First-principles data

Compound & Space group & Functional & Remark & Mean atomic volume [Å^3/atom] \\
\hline
CrZrCN & R3m & rSCAN & not the ground state & 11 \\